Compound & Symmetry & System & Theory & Result \\
\hline
MgAgZn2Se4 & Fmm2 & - & DFT-r2SCAN & density of states within about 0.4 eV of the Fermi energy 0.504 states/eV per atom \\
AuRhTa12Sb2 & #25 & under biaxial strain of +1.6% in the (001) plane, other dimensions fixed & DFT-PBEsol & density of states within about 0.4 eV of the Fermi energy 0.850 states/eV per atom; strain energy 13.93 meV per atom; average of the two in-plane principal stresses (tension taken as positive) 7.603 GPa \\
Zn3FeO4 & #38 & 120° spiral magnetic order & DFT-PBEsol & density of states within about 0.4 eV of the Fermi energy 0.387 states/eV per atom; largest local magnetic moment (spin contribution) 3.482 μ_B; relative energy ΔE (FM start = 0) 24.28 meV per Fe atom \\
AuNi2Pd9 & #123 & - & DFT (LDA) & density of states within about 0.4 eV of the Fermi energy 1.539 states/eV per atom; spin polarization around the Fermi energy -28.78 %; largest local magnetic moment (spin contribution) 0.800 μ_B \\
C14 Laves phase Co2Ta & - & - & mBEEF & density of states within about 0.4 eV of the Fermi energy 1.281 states/eV per atom \\
AgSb2Br12 & P-1 & - & rVV10 & density of states within about 0.4 eV of the Fermi energy 0.644 states/eV per atom; arithmetic mean of the Voigt and Reuss shear moduli 6.98 GPa; E_Hill 18.70 GPa; Poisson's ratio from the Hill-averaged bulk and shear moduli 0.339 \\
TaZr3Se8 & #164 & - & r2SCAN+rVV10 & density of states within about 0.4 eV of the Fermi energy 0.258 states/eV per atom \\
Ti3Te4 & #176 & - & HSEsol & density of states within about 0.4 eV of the Fermi energy 0.412 states/eV per atom \\
In6S2Se2Te5 & #12 & - & r2SCAN+D3(BJ) & density of states within about 0.4 eV of the Fermi energy 0.209 states/eV per atom \\
Al3B3N4As2 & P3m1 & - & rSCAN & density of states within about 0.4 eV of the Fermi energy 0.093 states/eV per atom \\
CuSn2Sb3 & Cc & - & HLE17 & density of states within about 0.4 eV of the Fermi energy 0.132 states/eV per atom \\
ZrV4S10 & #164 & under biaxial strain of -3% in the (0001) plane, other dimensions fixed & DFT (LDA) & density of states within about 0.4 eV of the Fermi energy 0.628 states/eV per atom; largest local magnetic moment (spin contribution) 0.004 μ_B \\
lacunar spinel GaNb4S8 & - & - & TM & density of states within about 0.4 eV of the Fermi energy 0.502 states/eV per atom \\
Nb2CaSrO6 & #31 & [010] axis strained uniaxially by +2.25% & WC & density of states within about 0.4 eV of the Fermi energy 0.301 states/eV per atom \\
NbS2 & P63/mmc & - & DFT-r2SCAN & density of states within about 0.4 eV of the Fermi energy 0.573 states/eV per atom \\
Pt5NiP & P4/mmm & - & SOGGA11 & density of states within about 0.4 eV of the Fermi energy 1.055 states/eV per atom; largest local magnetic moment (spin contribution) 0.892 μ_B \\